Calculated properties

a PtCoO2(0001)/barium zirconate (110) Schottky contact, lattice match 2 was studied in r²SCAN+rVV10 with HSE06 band edges (remark: this method failed a lab check: a barrier's change between two metals on one substrate), where its Ec − EF at the interface equals 1.71 eV and its EF − Ev at the interface equals 2.97 eV.